Within DFT (r2SCAN), SiO2 (space group Cm) is found to have a me* (DOS) of 0.67 m_e, a CB effective density of states at 300 K of 1.4e+19 cm^-3, a spacing of the two lowest CBs of 1.53 eV, a hole DOS effective mass of 24 m_e, a VB effective density of states at 300 K of 3e+21 cm^-3 and an energy separation ΔE to the next valence band of 0.02 eV.
Within r2SCAN+rVV10, triclinic C12H10Cl2N2Zn (space group P-1) is found to have a me* (DOS) of 5.4 m_e, a CB effective density of states at 300 K of 3.2e+20 cm^-3, a spacing of the two lowest CBs of 0.09 eV, an effective hole mass of 3.2 m_e, a hole DOS effective mass of 4.6 m_e and a VB effective density of states at 300 K of 2.5e+20 cm^-3.
Within r2SCAN+rVV10, trigonal CaTbInBr6 (space group P-31c) is found to have a me* (DOS) of 2.6 m_e, a CB effective density of states at 300 K of 1e+20 cm^-3, a spacing of the two lowest CBs of 0.00 eV, an effective hole mass of 0.79 m_e, a hole DOS effective mass of 0.75 m_e and a VB effective density of states at 300 K of 1.6e+19 cm^-3.
Na3Y3(BO3)4 (space group P63mc) was studied in DFT (r2SCAN), where its me* (DOS) equals 0.79 m_e, its CB effective density of states at 300 K equals 1.8e+19 cm^-3, its spacing of the two lowest CBs equals 1.66 eV, its effective hole mass equals 2.2 m_e, its hole DOS effective mass equals 2.2 m_e and its VB effective density of states at 300 K equals 8.2e+19 cm^-3.
triclinic NiSbF5 (space group P-1) was studied in r2SCAN+U, where its me* (DOS) equals 5.3 m_e, its CB effective density of states at 300 K equals 3.1e+20 cm^-3, its gap to the next-higher conduction band in the same spin channel equals 0.25 eV, its effective hole mass equals 4.3 m_e, its hole DOS effective mass equals 7.9 m_e and its VB effective density of states at 300 K equals 5.6e+20 cm^-3.
Within r2SCAN+U, Mn(VO)2(PO4)2 (space group P21/c) is found to have a me* (DOS) of 11 m_e, a CB effective density of states at 300 K of 8.9e+20 cm^-3, a gap to the next-higher conduction band in the same spin channel of 0.00 eV, an effective hole mass of 24 m_e, a hole DOS effective mass of 17 m_e and a VB effective density of states at 300 K of 1.7e+21 cm^-3.
orthorhombic SrSnOTe (space group Pnma) was studied in r2SCAN+rVV10, where its me* (DOS) equals 1.8 m_e, its CB effective density of states at 300 K equals 5.9e+19 cm^-3, its spacing of the two lowest CBs equals 0.00 eV, its effective hole mass equals 0.60 m_e, its hole DOS effective mass equals 0.94 m_e and its VB effective density of states at 300 K equals 2.3e+19 cm^-3.
MgTi2O4 (space group P21) was studied in r2SCAN+U, where its me* (DOS) equals 5.5 m_e, its CB effective density of states at 300 K equals 3.2e+20 cm^-3, its gap to the next-higher conduction band in the same spin channel equals 0.00 eV, its effective hole mass equals 13 m_e, its hole DOS effective mass equals 14 m_e and its VB effective density of states at 300 K equals 1.3e+21 cm^-3.
Rb3USn2S6 (space group C2/m) was studied in r2SCAN+rVV10, where its me* (DOS) equals 12 m_e, its CB effective density of states at 300 K equals 1.1e+21 cm^-3, its gap to the next-higher conduction band in the same spin channel equals 0.00 eV, its effective hole mass equals 0.98 m_e, its hole DOS effective mass equals 2.4 m_e and its VB effective density of states at 300 K equals 9.1e+19 cm^-3.
trigonal BaCrV2O8 (space group P-3m1) was studied in r2SCAN+U, where its me* (DOS) equals 23 m_e, its CB effective density of states at 300 K equals 2.8e+21 cm^-3, its gap to the next-higher conduction band in the same spin channel equals 1.41 eV, its effective hole mass equals 5.1 m_e, its hole DOS effective mass equals 11 m_e and its VB effective density of states at 300 K equals 9.4e+20 cm^-3.
Within r2SCAN+U, rhombohedral MnIn2HfO6 (space group R3) is found to have a me* (DOS) of 0.33 m_e, a CB effective density of states at 300 K of 4.7e+18 cm^-3, a gap to the next-higher conduction band in the same spin channel of 1.76 eV, an effective hole mass of 14 m_e, a hole DOS effective mass of 14 m_e and a VB effective density of states at 300 K of 1.3e+21 cm^-3.
Within r2SCAN+rVV10, monoclinic Ba2ThUS6 (space group P21/c) is found to have a me* (DOS) of 3.2 m_e, a CB effective density of states at 300 K of 1.4e+20 cm^-3, a gap to the next-higher conduction band in the same spin channel of 0.00 eV, an energy separation to the opposite-spin conduction band minimum of 0.75 eV, an effective hole mass of 21 m_e and a hole DOS effective mass of 8.4 m_e.
Within r2SCAN+rVV10, triclinic C8H8Cu2Mo4N4O13 (space group P-1) is found to have a me* (DOS) of 13 m_e, a CB effective density of states at 300 K of 1.2e+21 cm^-3, a spacing of the two lowest CBs of 0.22 eV, an in-plane effective mass of holes of 43 m_e, a hole DOS effective mass of 14 m_e and a VB effective density of states at 300 K of 1.3e+21 cm^-3.
Within r2SCAN+rVV10, monoclinic PaI3Cl (space group C2/m) is found to have a me* (DOS) of 14 m_e, a CB effective density of states at 300 K of 1.3e+21 cm^-3, a gap to the next-higher conduction band in the same spin channel of 0.00 eV, a hole DOS effective mass of 29 m_e, a VB effective density of states at 300 K of 3.9e+21 cm^-3 and a VB1–VB2 splitting in the spin channel of the VBM of 0.00 eV.
Within DFT (r2SCAN), K2PO3F (space group Pnma) is found to have a me* (DOS) of 0.53 m_e, a CB effective density of states at 300 K of 9.8e+18 cm^-3, a spacing of the two lowest CBs of 1.28 eV, an effective hole mass of 4.1 m_e, a hole DOS effective mass of 5.8 m_e and a VB effective density of states at 300 K of 3.5e+20 cm^-3.
trigonal ScAlWO6 (space group P-31c) was studied in DFT (r2SCAN), where its me* (DOS) equals 3.3 m_e, its CB effective density of states at 300 K equals 1.5e+20 cm^-3, its spacing of the two lowest CBs equals 0.16 eV, its effective hole mass equals 2.7 m_e, its hole DOS effective mass equals 8.9 m_e and its VB effective density of states at 300 K equals 6.6e+20 cm^-3.
monoclinic AcSeS (space group P21/c) was studied in r2SCAN+rVV10, where its me* (DOS) equals 0.39 m_e, its CB effective density of states at 300 K equals 6.2e+18 cm^-3, its spacing of the two lowest CBs equals 0.91 eV, its effective hole mass equals 0.24 m_e, its hole DOS effective mass equals 1.6 m_e and its VB effective density of states at 300 K equals 5.3e+19 cm^-3.
Within r2SCAN+rVV10, monoclinic cesium tetrabromomercurate(II) (Cs2HgBr4) (space group P21/c) is found to have a me* (DOS) of 0.61 m_e, a CB effective density of states at 300 K of 1.2e+19 cm^-3, a spacing of the two lowest CBs of 0.23 eV, an effective hole mass of 2.3 m_e, a hole DOS effective mass of 4.1 m_e and a VB effective density of states at 300 K of 2.1e+20 cm^-3.
Within DFT (r2SCAN), orthorhombic K2EuNb5O15 (space group Pbam) is found to have a me* (DOS) of 12 m_e, a CB effective density of states at 300 K of 9.8e+20 cm^-3, a gap to the next-higher conduction band in the same spin channel of 0.00 eV, an energy separation to the opposite-spin conduction band minimum of 1.73 eV, an effective hole mass of 5.7 m_e and a hole DOS effective mass of 7.2 m_e.
orthorhombic Ra2DyCu2CoO7 (space group Pmmm) was studied in r2SCAN+U, where its me* (DOS) equals 1.8 m_e, its CB effective density of states at 300 K equals 5.9e+19 cm^-3, its gap to the next-higher conduction band in the same spin channel equals 0.01 eV, its effective hole mass equals 0.58 m_e, its hole DOS effective mass equals 2.9 m_e and its VB effective density of states at 300 K equals 1.2e+20 cm^-3.
Within DFT (r2SCAN), Ag2CdSiS4 (space group I-42m) is found to have a me* (DOS) of 0.22 m_e, a CB effective density of states at 300 K of 2.6e+18 cm^-3, a spacing of the two lowest CBs of 1.63 eV, an effective hole mass of 1.2 m_e, a hole DOS effective mass of 3.0 m_e and a VB effective density of states at 300 K of 1.3e+20 cm^-3.
Within r2SCAN+rVV10, trigonal Cs3SrCd2Br9 (space group P-3m1) is found to have a me* (DOS) of 0.30 m_e, a CB effective density of states at 300 K of 4.1e+18 cm^-3, a spacing of the two lowest CBs of 2.57 eV, an effective hole mass of 2.1 m_e, a hole DOS effective mass of 7.6 m_e and a VB effective density of states at 300 K of 5.2e+20 cm^-3.
Within r2SCAN+rVV10, tetragonal Cs2NbI2Cl4 (space group I4/mmm) is found to have a me* (DOS) of 1.4 m_e, a CB effective density of states at 300 K of 4.3e+19 cm^-3, a gap to the next-higher conduction band in the same spin channel of 0.14 eV, an energy separation to the opposite-spin conduction band minimum of 0.46 eV, an effective hole mass of 1.6 m_e and a hole DOS effective mass of 0.95 m_e.
tetragonal PrNdO2Cl2 (space group P4mm) was studied in DFT (r2SCAN), where its me* (DOS) equals 0.53 m_e, its CB effective density of states at 300 K equals 9.6e+18 cm^-3, its spacing of the two lowest CBs equals 0.43 eV, its effective hole mass equals 2.6 m_e, its hole DOS effective mass equals 14 m_e and its VB effective density of states at 300 K equals 1.4e+21 cm^-3.